[r2SCAN] Mo2N (dimolybdenum nitride) [I41/amd, No. 141], osmium diffusing interstitially: Bader charge on Os in the most stable configuration = -0.79 e, μ(Os) in the lowest-energy state = 0 μ_B, defect-induced volume change upon relaxation, lowest-energy state = 22.7 Å³, nearest osmium-molybdenum separation in the lowest-energy state = 2.32 Å, nearest osmium-nitrogen separation in the lowest-energy state = 2.76 Å
[r2SCAN] HfN (hafnium mononitride) [Fm-3m, No. 225], osmium diffusion via vacancies, substituting for N, as a complex with a vacant N site: Bader charge on Os at the saddle point = -2.25 e, magnetic moment of Os at the transition state = 0 μ_B, relaxation volume ΔV_rel at the transition state = 25.3 Å³, minimum Os-Hf distance at the transition state = 2.42 Å